Computed values

With DFT-r2SCAN, we obtain for P substituting for Si at the Σ5 (210)[001] symmetric tilt grain boundary in fluorite NiSi2 (substituting for Si 0.9 Å from the boundary plane, one solute atom per 1.30 nm²) (remark: not checked against measurements) a segregation energy from a substitutional site in bulk NiSi2 (negative if bound) of -0.57 eV.